| Formula | Space group | Theory | Result |
|---|---|---|---|
| Ba4BiSbO | I4mm, no. 107 | r2SCAN and r2SCAN+rVV10 | wavenumber of the highest-lying longitudinal polar phonon 257 cm^-1 |
| BiGaO2S | P4mm, no. 99 | hybrid DFT (HSE06) | electronic part of the relative permittivity (ε_el) 6.16; n 2.48; optical birefringence 0.246; sub-gap reflectivity R 0.181; optical polarizability 12.2 Å³ per formula unit |